## a-Al2O3 with an OH site density of 7.2 sites/nm², tetrakis(dimethylamido)hafnium adsorbed on a full inhibitor layer of bis(dimethylamino)dimethylsilane (bound by SiMe2(NMe2)2 + H* → SiC4H12N* + C2H7N; 1.8 per nm²), 1.11 nm² supercell, gas pressure 10 Pa
transition-state theory on HSE06-D3(BJ)//r2SCAN+rVV10 results
remark: not checked against measurements; one patch of a glass that a learned potential made; the slab has a lower form; with estimated vibrations
log10 θ_eq of the intact molecule at 250 °C, neglecting reactions: -9.5

## amorphous Si3N4 film surface with NH2 and NH site densities of 4.3 and 4.3 nm⁻², respectively, (benzene)(1,3-cyclohexadiene)ruthenium adsorbed on a full inhibitor layer of acetic acid (bound by AcOH + NH2* → C2H3O2* + NH3; 4.3 per nm²), 1.16 nm² supercell, gas pressure 10 Pa
transition-state theory on rev-vdW-DF2//r2SCAN+rVV10 results
remark: not checked against measurements; one patch of a glass that a learned potential made; the slab has a lower form; with estimated vibrations
log10 θ_eq of the intact molecule at 250 °C, neglecting reactions: -8.0